Simulation summary

Formula  Space group  Case  Theory  Remark  Result
VAl3O6  R3  -  DFT (PBE)  -  maximum spin magnetic moment on a single atom 1.497 Bohr magnetons
AuInCr4Se8  F-43m  -  hybrid DFT (HSE06)  -  maximum spin magnetic moment on a single atom 2.970 Bohr magnetons
VMnO₃  R32  -  DFT (PBEsol)  -  maximum spin magnetic moment on a single atom 3.909 Bohr magnetons
Bi₂FeAlO₆  R3  ε_[0001] = -1.5%, uniaxial  DFT (PBEsol)  not the ground state  maximum spin magnetic moment on a single atom 3.949 Bohr magnetons; strain energy per atom 1.402 meV/atom; stress along the uniaxial loading direction (positive for tension) -2.394 GPa
NiSnO₂Cl₂  -  2D sheet, uniaxial strain of +1.5% parallel to the shortest primitive vector, no Poisson relaxation  revPBE  -  maximum spin magnetic moment on a single atom 1.566 Bohr magnetons; strain energy per atom 1.565 meV/atom; 2D uniaxial stress σ (positive in tension) 1.617 N/m
Cs3CoBr5  I4/mcm  spins alternating (101) planes  rSCAN  -  maximum spin magnetic moment on a single atom 2.499 Bohr magnetons
SrMnSbF  P4/nmm  -  DFT (r2SCAN)  -  maximum spin magnetic moment on a single atom 4.096 Bohr magnetons
AuCrO₂  C2/m  -  hybrid DFT (HSE06)  -  maximum spin magnetic moment on a single atom 2.846 Bohr magnetons